Computed values

Crystal	Symmetry	System	Method	Average volume per atom [Å³/atom]
MgAg2Cu	I4/mmm	+1.2% biaxial strain in the (110) plane	HSE06	16.7
SnGeSiO6	P312	-3% biaxial strain in the (0001) plane	optB88-vdW	9.6